* dissociation of HfBr4* into HfBr3* and Br* on the Si-terminated HfSi(210) surface (lattice parameters b < c < a): rev-vdW-DF2 length of the breaking Hf-Br bond in the transition state 3.53 Å, ν_imag of the transition state (magnitude, slab frozen) 69 cm-1, net Bader charge of the adsorbate at the transition state -0.79 e, zero-point energy correction to the forward activation energy -0.01 eV